First-principles data

When tetragonal MgZnF4 in I41md is calculated with GLLB-SC, the computed bandgap energy is 8.48 eV.
We ran r²SCAN on tetragonal HfZrCN in P4/mmm and found that its average volume per atom is 12.3 Å³ per atom.